| Compound | Space group | Case | Theory | Remark | Formation energy relative to that of Sn's most stable site (extreme Co-rich limit, where a native defect costs no energy) [eV] | Formation energy relative to that of Sn's most stable site (extreme Si-rich limit, where a native defect costs no energy) [eV] | Formation energy relative to that of Sn's most stable site (chemical potentials midway between their two extremes) [eV] |
|---|---|---|---|---|---|---|---|
| CoSi2 | Fm-3m, No. 225 | Sn_i center | RPBE | not checked against measurements; may not be converged with the cell's size | 3.84 | 3.38 | 3.61 |